First-principles data

Crystal	Method	Mean electronic relative permittivity	Long-wavelength refractive index (mean over directions)	Birefringence (extraordinary less ordinary index)	expt.
rock-salt MgS	DFT (LDA)	5.508	2.347	0.000	electronic permittivity 5.11 (rock-salt), refractive index 2.271 (B1, at 589 nm)